DFT results

Task: estimate the ωB97M-V/SMD//B3LYP-D4 with no outer waters result for aqueous [La(C3H2O4)2(H2O)7]⁻ (tricapped trigonal prismatic, singlet, ligand bound by 2 carboxyl O; ligand, in any protonation state: malonate).
Answer: lowest Wiberg bond index (WBI) among the La–carboxyl O bonds 0.31, La–O(ligand carboxyl) Wiberg bond order (max.) 0.33, smallest WBI between La and a coordinated water molecule 0.21 and largest La–water Wiberg bond order 0.25